Simulation summary

With r2SCAN+rVV10, we obtain for K5USe5 (space group C2/m) a sizes of spin moments (with spin-orbit coupling, U) of 1.25 μB. With r2SCAN+U, we obtain for KIn2PuCl6 (space group C2) a sizes of spin moments (with spin-orbit coupling, Pu) of 4.55 μB and a net spin moment (with spin-orbit coupling) of 4.85 μB per formula unit. Calculations on Cs2LiHfSb2 (space group Ibam) with r2SCAN+rVV10 yield a sizes of spin moments (with spin-orbit coupling, Hf) of 0.52 μB. With r2SCAN+rVV10, we obtain for KPbPuCl$_6$ (space group P4$_2$nm) a sizes of spin moments (with spin-orbit coupling, Pu) of 4.54 μB and a net spin moment (with spin-orbit coupling) of 4.85 μB per formula unit. With r2SCAN meta-GGA, we obtain for PbNiIO$_6$ (space group P312) a sizes of spin moments (with spin-orbit coupling, Ni) of 0.89 μB and a net spin moment (with spin-orbit coupling) of 1.00 μB per formula unit. Calculations on CoMnPa2O8 (space group I-4) with r2SCAN+U yield a sizes of spin moments (with spin-orbit coupling, Co) of 2.90 μB and a sizes of spin moments (with spin-orbit coupling, Mn) of 3.26 μB. With r2SCAN+rVV10, we obtain for FrCuNpSe3 (space group Cmcm) a sizes of spin moments (with spin-orbit coupling, Np) of 2.91 μB. With r2SCAN meta-GGA, we obtain for Li$_4$Ce$_3$PaSe$_8$ (space group R$\bar{3}$m) a sizes of spin moments (with spin-orbit coupling, Ce) of 1.07 μB, a sizes of spin moments (with spin-orbit coupling, Pa) of 1.12 μB and a net spin moment (with spin-orbit coupling) of 4.83 μB per formula unit. Calculations on La3NpO6Cl3 (space group P63/m) with r2SCAN+U yield a sizes of spin moments (with spin-orbit coupling, Np) of 0.99 μB. Calculations on SrAuCrTe$_3$ (space group P2$_1$/m) with r2SCAN+rVV10 yield a sizes of spin moments (with spin-orbit coupling, Cr) of 3.25 μB. Calculations on Tl$_2$Co(H$_2$P$_2$O$_7$)$_2$·2H$_2$O (space group P$\bar{1}$) with r2SCAN+U yield a sizes of spin moments (with spin-orbit coupling, Co) of 2.65 μB and a net spin moment (with spin-orbit coupling) of 3.00 μB per formula unit. Calculations on Tl$_3$Cd$_2$MnF$_9$ (space group P$\bar{3}$m1) with r2SCAN+U yield a sizes of spin moments (with spin-orbit coupling, Mn) of 4.24 μB.